Calculated properties

Calculations on gaseous PO(OMe) (name: methoxooxophosphorus) with G0W0@ωB97X-D3(BJ)//ωB97X-D3(BJ) (remark: not checked against measurements) yield an EB of occupied level 9 (numbered from the HOMO, degenerate levels grouped) of 23.8 eV, an EB of occupied level 10 (numbered from the HOMO, degenerate levels grouped) of 30.6 eV and an EB of occupied level 11 (numbered from the HOMO, degenerate levels grouped) of 32.9 eV.